DFT results

formula, symmetry, functional, remark, enthalpy of mixing ΔH_mix from the Cm end members GaAl4BP6 and GaIn4BP6 [meV atom⁻¹]
GaAl2In2BP6, Cm, r2SCAN+rVV10, doubtful: it includes the strain energy of another functional's geometry, -7.028